Task: estimate the r²SCAN result for MoTi₃Si₄ (Pm).
Answer: calculated Eg 0.00 eV

Task: estimate the SevenNet-l3i5 (machine-learned potential) result for Ni5AuIn2 (I4/mmm) (on the lattice of CoNi5In2).
Answer: stiffness matrix element C44 82.22 GPa, Poisson's ratio (Voigt–Reuss–Hill average) 0.362, polycrystalline longitudinal sound velocity 4.981 km s⁻¹, aggregate shear-wave velocity VS 2.318 km s⁻¹ and Debye characteristic temperature from elastic data 330.0 K

Task: estimate the SevenNet-l3i5 (machine-learned potential) result for HgCu₂SiSeS₂Te (Cm) (uniaxial strain ∥ [001]: +2%).
Answer: volume per atom 22.9 Å^3/atom

Task: estimate the PET-OMat-S (machine-learned potential) result for Cu₂Ta (Immm) (remark: doubtful: it relaxed to a cell whose proportions differ from the given one's by over 8%; without LO-TO splitting).
Answer: highest phonon wavenumber at q = 0 (without LO–TO splitting) 207 cm^-1

Task: estimate the DFT-LDA result for urea phase IV (CH₄N₂O).
Answer: conduction-band effective mass 0.98 m0

Task: estimate the r²SCAN result for CeCoGeH (P4/nmm) (remark: doubtful: the average over energy may be far from the value at the Fermi level itself, and can even change the other way).
Answer: DOS within ~0.2 eV of EF 0.955 states/eV per atom

Q: What does GGA-PBEsol give for GaZnCo₂Pt₂Hf₂ (P4̄m2) (at 6 GPa)?
A: The unit-cell parameter a is 4.469 angstrom, the c is 5.747 angstrom, the volumetric mass density is 14.47 g/cm³, the ⟨dNN⟩ is 2.652 angstrom, the shortest Hf nearest-neighbour distance is 2.649 angstrom and the longest Hf–X distance (X = first-shell neighbor) is 2.664 angstrom.

Q: What does rVV10 give for Ti₂VTaSe₈ (P1̄)?
A: The volume per atom is 22.4 Å^3/atom.

Q: What does MS0 give for SrFe2Se6 (P-31m) (at 1.5 GPa)?
A: The net magnetic moment μ is 0.40 Bohr magnetons per atom.

Q: What does MACE-MPA-0+D3(BJ) (machine-learned potential) give for Cd₃LiKO₄ (Cm)?
A: The minimum optical phonon frequency ω_min at the Γ point (imaginary modes negative) is 67.96 cm^-1.

Task: estimate the GGA-PBEsol result for KH2PO3Se (Cm) (+1.2% shear strain between [100] and [010]).
Answer: conduction-band effective mass 0.43 m0

Q: What does HSE give for stannite-type CdCu₂SiTe₄ ((100) plane strained biaxially by -4.5%)?
A: The volume per atom is 27.1 Å^3/atom.

Task: estimate the GGA-PBEsol result for ordered Sn₀.₁₂₅Ge₀.₇₅Si₀.₁₂₅ (Amm2).
Answer: formation enthalpy 0.04 eV atom⁻¹

Task: estimate the SG4 result for In₄CuPd₂ (C2/m) (at 1 GPa).
Answer: volume per atom 19.3 Å^3/atom

Q: What does HSE give for Ag₅Sr (F4̄3m)?
A: The Poisson's ratio (Voigt–Reuss–Hill average) is 0.396, the polycrystalline longitudinal sound velocity is 3.085 km s⁻¹, the aggregate shear-wave velocity VS is 1.280 km s⁻¹ and the Debye characteristic temperature from elastic data is 154.9 K.

Task: estimate the GGA-PBEsol result for Na₂TeF₆ (P3̄1m) (P3̄1m chemical order, 67% hetero-pairs).
Answer: volume per atom 14.6 Å^3/atom